Crystal; Case; Functional; Remark; Result
Ga-O bond cleavage by H3PO4 in aqueous solution in Ga(OH)2(H2O)-OZn(OH)(H2O)2 (a cluster model for In, Ga, Zn or Sn oxides such as IGZO or ITO); microsolvated by 3 additional H2O, etchant at 1 M, associative route (new group binds the metal first), not the lowest identified; ωB97M-V/C-PCM//B3LYP-D4; "this method missed its lab check; the metal has fewer neighbors than in many solids, so may react far more easily than its film; the metal may hold too few waters; ωB97M-V's barriers on metals are below measured ones; forms with a further bridge, which can be much lower, were left out"; Gibbs energy barrier at 25 °C (largest rise from the reactants or any minimum reached first) 62.8 kJ/mol
oxidation of the Si-Si bond in the SiH3-SiH3 cluster (a model for silicon) by the HO2⁻ anion in aqueous medium; microsolvated by 4 additional H2O, etchant at 1 M, multistep oxidative route, not the lowest identified; r2SCAN-D4/SMD//B3LYP-D4; this method missed its lab check; Gibbs energy barrier at 25 °C (largest rise from the reactants or any minimum reached first) 30.9 kJ/mol
the aqueous oxidation of the Si-Si bond of SiH(OSiH3)(SiH3)-SiH3 (a cluster model of silicon's native oxide) by H2O2 with HF; 3 further explicit waters, etchant at 1 mol/L, its parts already together, multistep oxidation; ωB97M-V/C-PCM//B3LYP-D4; this method missed its lab check; "Gibbs energy barrier at 25 °C (largest rise from the reactants or any minimum reached first) 116.4 kJ/mol; log10 of the Eyring rate per bond in s⁻¹ (25 °C, 1 mol/L of preassociated etchant) -7.6"
Ti-O bond scission by aqueous HF2⁻ in Ti(OH)3-OSi(OH)3 (a model cluster for Ti silicate); with 3 extra explicit water molecules and 1 M etchant, route where the new group first attaches to the metal; PBE0-D3(BJ)/SMD//B3LYP-D4; "this method missed its lab check; the metal has fewer neighbors than in many solids, so may react far more easily than its film; the metal may hold too few waters; ωB97M-V's barriers on metals are below measured ones; forms with a further bridge, which can be much lower, were left out"; "Gibbs energy barrier at 25 °C (largest rise from the reactants or any minimum reached first) 26.8 kJ/mol; log10 of the Eyring rate per bond in s⁻¹ (25 °C, 1 mol/L of etchant) 8.1"
cleavage of the Si–Ge bond by aqueous NH2O⁻ in the SiH2(OH)-GeH3 cluster model of SiGe; explicit solvation by 3 further H2O, 1 mol dm⁻³ etchant, by an associative mechanism; PBE0-D3(BJ)/SMD//B3LYP-D4; "this method missed its lab check; ωB97M-V's barriers for Ge and SiGe are far above those from measured etch rates"; "Gibbs energy barrier at 25 °C (largest rise from the reactants or any minimum reached first) 33.7 kJ/mol; log10 of the Eyring rate per bond in s⁻¹ (25 °C, 1 mol/L of etchant) 6.9"
Si-H bond oxidation by H2O2 in aqueous solution, SiH(NH2)2-H cluster model of hydrogen-rich nitride or polysilazane; microsolvated by 3 additional H2O, etchant at 1 M, multistep oxidative route, not the lowest identified; PBE0-D3(BJ)/SMD//B3LYP-D4; this method missed its lab check; Gibbs energy barrier at 25 °C (largest rise from the reactants or any minimum reached first) 67.4 kJ/mol
aqueous cleavage of the Ge-Si bond of Ge(OH)-Si at a corner of a ten-atom cage cut from silicon and capped with H, as on a (111) face, with Si elsewhere (a cluster model of SiGe) by F⁻; direct reaction in 1 M etchant without forming an adduct, 3 extra explicit solvent waters; PBE0-D3(BJ)/SMD//B3LYP-D4; "this method missed its lab check; ωB97M-V's barriers for Ge and SiGe are far above those from measured etch rates"; "Gibbs energy barrier at 25 °C (largest rise from the reactants or any minimum reached first) 146.6 kJ/mol; log10 of the Eyring rate per bond in s⁻¹ (25 °C, 1 mol/L of etchant) -12.9"
Si-Ge bond breaking by H2O in the water-solvated Si(GeH3)(SiH3)(OH)-GeH3 cluster model of SiGe; direct pathway with no adduct intermediate, in pure water, 3 extra water molecules treated explicitly; PBE0-D3(BJ)/SMD//B3LYP-D4; "this method missed its lab check; ωB97M-V's barriers for Ge and SiGe are far above those from measured etch rates"; "Gibbs energy barrier at 25 °C (largest rise from the reactants or any minimum reached first) 83.7 kJ/mol; log10 of the Eyring rate per bond in s⁻¹ (25 °C, in pure water) -1.9"
the aqueous cleavage of the Si-O bond of Si(OH)F2-OH by HF; 3 further explicit waters, etchant at 1 mol/L, an alternative to the lowest path found, associative path; ωB97M-V/C-PCM//B3LYP-D4; "this method missed its lab check; the vibrations don't confirm a saddle"; Gibbs energy barrier at 25 °C (largest rise from the reactants or any minimum reached first) 43.9 kJ/mol
scission of the silicon–oxygen bond of Si(OH)3-OC(O)CH3, a cluster model of deposited SiO2, by OH⁻ in water; explicit solvation by 3 further H2O, 1 mol dm⁻³ etchant, by an associative mechanism; LC-ωPBE-D3(BJ)/SMD//B3LYP-D4; this method missed its lab check; "Gibbs energy barrier at 25 °C (largest rise from the reactants or any minimum reached first) 51.1 kJ/mol; log10 of the Eyring rate per bond in s⁻¹ (25 °C, 1 mol/L of etchant) 3.8"
Sc-O bond breaking by H2O in the water-solvated Sc(OH)F(H2O)-OSc(OH)2(H2O) cluster model of Sc2O3; extra explicit H2O: 3, medium: pure water, reaction: hydrolysis; ωB97M-V/SMD//B3LYP-D4; "this method missed its lab check; the metal has fewer neighbors than in many solids, so may react far more easily than its film; the metal may hold too few waters; ωB97M-V's barriers on metals are below measured ones; forms with a further bridge, which can be much lower, were left out"; "Gibbs energy barrier at 25 °C (largest rise from the reactants or any minimum reached first) 43.8 kJ/mol; log10 of the Eyring rate per bond in s⁻¹ (25 °C, in pure water) 5.1"
aqueous-phase scission of the yttrium–oxygen bond in YF2(H2O)-OY(OH)2(H2O) (a molecular model for Y2O3) by HF; with 3 extra explicit water molecules and 1 M etchant, route where the new group first attaches to the metal; ωB97M-V/C-PCM//B3LYP-D4; "this method missed its lab check; the metal has fewer neighbors than in many solids, so may react far more easily than its film; the metal may hold too few waters; ωB97M-V's barriers on metals are below measured ones; forms with a further bridge, which can be much lower, were left out"; "Gibbs energy barrier at 25 °C (largest rise from the reactants or any minimum reached first) 56.5 kJ/mol; log10 of the Eyring rate per bond in s⁻¹ (25 °C, 1 mol/L of etchant) 2.9"